Computed values

According to PBE, nitrogen-site carbon (site 2 of 3) in hafnium zirconium nitride (HfZr₄N₅) (space group C2/m) (1-in-15 replacement) (remark: doubtful: it includes the strain energy of another functional's geometry) has an energy of substitution of 1.68 eV.
According to LDA, aluminum indium gallium arsenide (AlInGa₆As₈) (space group I4̄2m) has a calculated density of 5.289 g/cc, a mean NN distance of 2.445 angstrom, a lattice parameter a of 5.665 angstrom, a unit cell dimension c of 22.68 angstrom, an average distance from In to its 4 nearest neighbors of 2.578 angstrom and an average distance from Al to its 4 nearest neighbors of 2.435 angstrom.
According to PBEsol, the Li-Ca compound Li₃Ca (space group Pm3̄m) has a V/N of 26.6 Å3/atom.
At the PBE level, a neutral vacant magnesium site (site 1 of 2) in magnesium manganese oxide (Mg₄MnO₅) (space group R3̄m) (supercell size: 40 atoms) shows an average nearest-neighbor outward relaxation at the defect site of 0.214 angstrom and a maximum host-atom displacement of 0.355 angstrom.
At the HSE06 level, GeSc₂SeTe₃ (010) (space group Imm2) (8.8 Å slab) shows a theoretical lowest direct bandgap of 1.301 eV.
At the PBEsol level, the (100) facet of Ag-In compound Ag₂In₅ (space group C2/m) (10.0 Å slab) (remark: doubtful: the cells may differ in a second way, such as a distortion that only some of them made, so their differences needn't come from the stated change) shows a surface energy per unit area of 0.51 J/m2.
At the r2SCAN level, the (010) facet of tantalum niobium phosphide (TaNbP₂) (space group Pmm2) (8.3 Å slab) shows a density of electronic states g(E) within roughly 0.2 eV on either side of the Fermi level of 0.541 states/eV per atom.
At the LDA level, the (112̄0) facet of scandium cadmium indium oxide (ScCdInO₄) (space group R3m) (8.7 Å slab) shows an ionisation energy of 5.85 eV.
According to PBE, a neutral vacant titanium site (next to 3 C and 3 N) in Ti₄C₃N (space group R3̄m) (supercell size: 32 atoms) has a density of electronic states g(E) within roughly 0.4 eV on either side of the Fermi level of 0.219 states/eV per atom.
At the LDA level, the (010) facet of Ca-Zr-Ga-Pb compound CaZrGa₂Pb₂ (space group Amm2) (6.5 Å slab) (remark: doubtful: it includes the strain energy of another functional's geometry) shows a surface energy per unit area of 1.04 J/m2.
According to vdW-DF-C09, rutile hafnium oxide (001) (4.8 Å slab) (remark: doubtful: it includes the strain energy of another functional's geometry) has a surface energy per unit area of 2.67 J/m2.
According to PET-MAD-S 1.6 (machine-learned potential), neutral germanium on the silicon site in Ge₃Si₃N₈ (space group R3̄m) (28-atom supercell, elemental reference states) has an energy of formation of 2.75 eV.
According to PET-MAD-S 1.6 (machine-learned potential), tantalum tetratelluride (110) (space group P4/mcc) (9.4 Å slab) has a surface energy per unit area of 0.06 J/m2.
According to PET-OMAD-S+D3(BJ) (machine-learned potential), a sheet of Sb₂SeTe₂ (space group R3m) (layer count 2) has a cleaving energy of 0.84 J/m2.
At the LDA level, iron nickel chloride (FeNiCl₄) (space group C2/m) shows a total magnetic moment per atom of 1.00 μ_B/atom.
According to PBEsol, the (100) facet of lanthanum copper germanide (LaCu₂Ge₂) (space group I4/mmm) (8.4 Å slab) has a density of electronic states g(E) within roughly 0.2 eV on either side of the Fermi level of 0.507 states/eV per atom.